{"formula": "a polycrystalline C11b MoSi2 interconnect line with no liner", "case": "trench twice as deep as wide, 295 K, diffuse walls, grains as long as the conductor is wide", "xc": "r2SCAN + a Boltzmann-Landauer line model", "remark": "not checked against measurements; some of the line model's inputs missed their lab checks", "resistivity from phonon scattering [μΩ cm]": 16.1, "resistivity added by wall scattering (10 nm wide trench) [μΩ cm]": 45.6, "resistivity added by wall scattering (20 nm wide trench) [μΩ cm]": 22.5}